First-principles data

[rev-vdW-DF2] N absorbed interstitially just under the Si-terminated (111) surface of TiSi2 (C54), axes a < b < c, the most weakly bound atom of an adsorbed layer of 4.4 N atoms/nm² (3 per cell), with the others left on the surface, most stable site up to 2.15 Å deep (remark: this method missed its lab check on pure metals; the clean surface is partly reconstructed): E_rel with respect to N_ads = 1.02 eV
[BEEF-vdW on rescaled rev-vdW-DF2 geometries] subsurface interstitial N under the Al/Sc-terminated Al3Sc(111) surface, the most weakly bound atom of an adsorbed layer of 4.6 N atoms/nm² (4 per cell), with the others left on the surface, most stable site up to 2.15 Å deep (remark: the same calculation in rev-vdW-DF2 missed its lab check on pure metals): E_rel with respect to N_ads = 0.15 eV
[BEEF-vdW on rescaled rev-vdW-DF2 geometries] subsurface interstitial N under the Ru(0001) surface, the most weakly bound atom of an adsorbed layer of 5.2 N atoms/nm² (3 per cell), with the others left on the surface, most stable site 2.15 to 4.3 Å deep (remark: the same calculation in rev-vdW-DF2 missed its lab check on pure metals): E_rel with respect to N_ads = 2.22 eV